DFT results

| formula | space group | functional | result |
|---|---|---|---|
| Mg2Pd5Ag4Au | Cm | SevenNet-l3i5 (machine-learned potential) | VRH shear modulus G 32.47 GPa; Young's modulus (Voigt–Reuss–Hill average) 88.64 GPa; maximum zone-centre vibrational frequency of the computational cell 233.0 cm-1; enthalpy of mixing ΔH_mix from the C2/m end members Mg2Pd5Au5 and Mg2Pd5Ag5 -6.945 meV atom⁻¹; polycrystalline Poisson's ratio ν (Hill average) 0.365; longitudinal acoustic velocity (polycrystalline average) 3.912 km s⁻¹ |
| Zr2Ge | P-62m | PET-OMAD-S (machine-learned potential) | VRH shear modulus G 52.44 GPa; Young's modulus (Voigt–Reuss–Hill average) 136.8 GPa; C11 189.6 GPa; C12 85.23 GPa; C13 88.62 GPa; C33 150.2 GPa |
| CuAg6Pd5Sn4 | Fmm2 | SevenNet-0 (machine-learned potential) | VRH shear modulus G 15.66 GPa; Young's modulus (Voigt–Reuss–Hill average) 44.67 GPa; maximum zone-centre vibrational frequency of the computational cell 164.9 cm-1; enthalpy of mixing ΔH_mix from the Pmm2 end members Cu3Ag3Sn2 and Ag3Pd3Sn2 -10.99 meV atom⁻¹; polycrystalline Poisson's ratio ν (Hill average) 0.426; longitudinal acoustic velocity (polycrystalline average) 3.460 km s⁻¹ |
| Y8Co3CuS4 | Cm | MACE-MPA-0 (machine-learned potential) | VRH shear modulus G 44.20 GPa; Young's modulus (Voigt–Reuss–Hill average) 111.1 GPa; maximum zone-centre vibrational frequency of the computational cell 270.2 cm-1; enthalpy of mixing ΔH_mix from the Cmcm end members Y2CuS and Y2CoS 3.602 meV atom⁻¹; polycrystalline Poisson's ratio ν (Hill average) 0.256; longitudinal acoustic velocity (polycrystalline average) 5.058 km s⁻¹ |
| LaYSbO2 | I4mm | MACE-MPA-0 (machine-learned potential) | VRH shear modulus G 22.42 GPa; Young's modulus (Voigt–Reuss–Hill average) 61.14 GPa; C11 129.0 GPa; C12 82.68 GPa; C13 42.83 GPa; C33 98.04 GPa |
| YTaN2O | Pmc2_1 | MACE-MPA-0 (machine-learned potential) | VRH shear modulus G 50.18 GPa; Young's modulus (Voigt–Reuss–Hill average) 132.2 GPa; maximum zone-centre vibrational frequency of the computational cell 737.2 cm-1; polycrystalline Poisson's ratio ν (Hill average) 0.317; longitudinal acoustic velocity (polycrystalline average) 4.867 km s⁻¹; speed of sound (shear waves, polycrystal) 2.519 km s⁻¹ |
| NiAu3As8 | R-3 | MACE-MPA-0 (machine-learned potential) | VRH shear modulus G 36.19 GPa; Young's modulus (Voigt–Reuss–Hill average) 95.91 GPa; C11 143.2 GPa; C12 70.23 GPa; C13 68.14 GPa; C33 125.4 GPa |
| Li2PbMnCl6 | R-3 | HSE06 hybrid DFT | VRH shear modulus G 12.19 GPa; Young's modulus (Voigt–Reuss–Hill average) 32.02 GPa; C11 46.19 GPa; C12 17.32 GPa; C13 20.38 GPa; C33 49.78 GPa |